Calculated properties

1. monoclinic Bi2YInO6 [Pc], biaxial ε∥ = -1.2%, (001) plane: PET-OMat-S (machine-learned potential) energy relative to the unstrained cell 2.376 meV/atom, mean in-plane stress, positive in tension -2.074 GPa
2. tetragonal Cu5Zn4In [P4/mmm], +1.6% axial strain in the [110] direction: DFT-HSE06 (remark: doubtful) energy relative to the unstrained cell 1.255 meV/atom
3. MoReS2Te2 [Imm2], -1.6% biaxial strain in the (001) plane: SevenNet-0 (machine-learned potential) energy relative to the unstrained cell 1.714 meV/atom, mean in-plane stress, positive in tension -0.745 GPa
4. Ga2AlAs3 [Cmc21], -1.5% uniaxial strain along [100]: GFN1-xTB (tight binding) energy relative to the unstrained cell 1.388 meV/atom, uniaxial stress, positive in tension -1.300 GPa
5. monoclinic Bi3SbSe2Te4 [Pm], (010) in-plane biaxial strain of +2%, no out-of-plane cell relaxation: rev-vdW-DF2 energy relative to the unstrained cell 5.407 meV/atom, mean in-plane stress, positive in tension 1.257 GPa
6. rhombohedral perovskite potassium niobate, biaxial ε∥ = -1.5%, (11-20) plane: DFT-PBEsol energy relative to the unstrained cell 4.730 meV/atom, mean in-plane stress, positive in tension -3.978 GPa
7. delafossite ScCuO2 [R-3m], +4.5% biaxial strain in the (0001) plane: TPSS energy relative to the unstrained cell 32.41 meV/atom, mean in-plane stress, positive in tension 8.674 GPa
8. monoclinic sodium octafluorotantalate [C2/c], biaxial ε∥ = +2%, (100) plane: PET-OMat-S+D3(BJ) (machine-learned potential) energy relative to the unstrained cell 2.143 meV/atom, mean in-plane stress, positive in tension 1.361 GPa
9. monoclinic Ge2Bi2Te5 [Cm], biaxial ε∥ = -0.8%, (100) plane: DFT-r2SCAN energy relative to the unstrained cell 1.263 meV/atom, mean in-plane stress, positive in tension -0.710 GPa
10. rhombohedral Ba2Pd6GaAs [R-3m], -1.5% axial strain in the [0001] direction: DFT-r2SCAN energy relative to the unstrained cell 1.037 meV/atom, uniaxial stress, positive in tension -0.979 GPa
11. orthorhombic ordered In0.4Ga0.6As [Imm2], biaxial ε∥ = +1%, (001) plane: DFT-PBEsol energy relative to the unstrained cell 1.321 meV/atom, mean in-plane stress, positive in tension 0.901 GPa
12. Nb4W2Mo3 [P-3m1], -1% biaxial strain in the (0001) plane: DFT-PBEsol energy relative to the unstrained cell 3.492 meV/atom, mean in-plane stress, positive in tension -3.185 GPa
13. orthorhombic Ca2CdPSb [Cmc2_1], +1% uniaxial deformation along [100], cell otherwise fixed: PET-OMat-S+D3(BJ) (machine-learned potential) energy relative to the unstrained cell 0.821 meV/atom, uniaxial stress, positive in tension 1.006 GPa
14. cubic Cs2PoI6 [Fm-3m], biaxial ε∥ = +1.5%, (110) plane: optB88-vdW energy relative to the unstrained cell 1.668 meV/atom, mean in-plane stress, positive in tension 0.364 GPa
15. BaBi2Al2O7 [R32], -1% uniaxial strain along [0001]: r²SCAN-L energy relative to the unstrained cell 0.533 meV/atom, uniaxial stress, positive in tension -0.674 GPa
16. trigonal K2NaTa3O9 [P-3m1], biaxial ε∥ = -1.6%, (0001) plane: DFT-PBEsol energy relative to the unstrained cell 7.526 meV/atom, mean in-plane stress, positive in tension -5.726 GPa
17. B2 WMo [Pm-3m], -1% biaxial strain in the (001) plane: SevenNet-0 (machine-learned potential) energy relative to the unstrained cell 2.550 meV/atom, mean in-plane stress, positive in tension -2.516 GPa
18. orthorhombic Zr3AlN [Cmcm], biaxial ε∥ = -0.8%, (010) plane: SevenNet-0 (machine-learned potential) energy relative to the unstrained cell 1.051 meV/atom, mean in-plane stress, positive in tension -1.215 GPa
19. orthorhombic Pt10CdIn [Cmmm], (001) in-plane biaxial strain of +1.6%, no out-of-plane cell relaxation: PET-MAD-S 1.6 (machine-learned potential) energy relative to the unstrained cell 9.925 meV/atom, mean in-plane stress, positive in tension 6.017 GPa
20. tetragonal Zr5Te4 [I4/m], biaxial ε∥ = -0.8%, (001) plane: SevenNet-0 (machine-learned potential) energy relative to the unstrained cell 0.767 meV/atom, mean in-plane stress, positive in tension -0.651 GPa
21. tetragonal Rb2MgMnF6 [P4/mmm], (001) in-plane biaxial strain of +1.5%, no out-of-plane cell relaxation: MACE-MPA-0 (machine-learned potential) (remark: not the ground state) energy relative to the unstrained cell 2.911 meV/atom, mean in-plane stress, positive in tension 1.953 GPa
22. rhombohedral ordered ZnS0.6Se0.4 [R3m], -2.25% uniaxial deformation along [0001], cell otherwise fixed: MACE-MPA-0+D3(BJ) (machine-learned potential) energy relative to the unstrained cell 4.501 meV/atom, uniaxial stress, positive in tension -3.123 GPa
23. tetragonal FePt2Ga [I4/mmm], -1% axial strain in the [001] direction: PET-OMat-S (machine-learned potential) energy relative to the unstrained cell 0.808 meV/atom, uniaxial stress, positive in tension -1.727 GPa
24. tetragonal YGaSnSi [P4/mmm], biaxial ε∥ = +1%, (110) plane: r²SCAN+D3(BJ)-ATM energy relative to the unstrained cell 1.878 meV/atom, mean in-plane stress, positive in tension 1.412 GPa
25. Fe6InSb [P4/mmm], +2.4% biaxial strain in the (001) plane: HSE12 (remark: doubtful) energy relative to the unstrained cell 4.750 meV/atom, mean in-plane stress, positive in tension 1.527 GPa
26. tetragonal MgCd2Zn2O5 [I-4m2], biaxial ε∥ = +1.6%, (001) plane: DFT (LDA) energy relative to the unstrained cell 1.331 meV/atom, mean in-plane stress, positive in tension 1.106 GPa
27. Ta2Ni3 [P4/nmm], +1% biaxial strain in the (001) plane, other dimensions held: EAM (force field) (remark: doubtful: it relaxed to a cell whose proportions differ from the given one's by over 8%) energy relative to the unstrained cell 2.212 meV/atom, mean in-plane stress, positive in tension 2.632 GPa
28. trigonal Cs2La2TeSe3 [P3m1], biaxial ε∥ = +2%, (11-20) plane: SevenNet-0+D3(BJ) (machine-learned potential) energy relative to the unstrained cell 4.346 meV/atom, mean in-plane stress, positive in tension 0.944 GPa
29. Mg2C3 [Pnnm], +2% biaxial strain in the (001) plane: DFT-PBEsol energy relative to the unstrained cell 6.114 meV/atom, mean in-plane stress, positive in tension 3.972 GPa
30. L10 VRh, +2% axial strain in the [100] direction: PET-OMat-S (machine-learned potential) energy relative to the unstrained cell 4.620 meV/atom, uniaxial stress, positive in tension 5.382 GPa
31. TbMnSb2 [P4/nmm], +2.4% biaxial strain in the (001) plane, other dimensions held: DFT-r2SCAN (remark: doubtful: the cells may be in different spin or electronic states, so their differences needn't come from the stated change) energy relative to the unstrained cell -24.68 meV/atom
32. hcp iron [P6_3/mmc], +3% axial strain in the [1-100] direction: PET-OMat-S (machine-learned potential) energy relative to the unstrained cell 8.701 meV/atom, uniaxial stress, positive in tension 8.717 GPa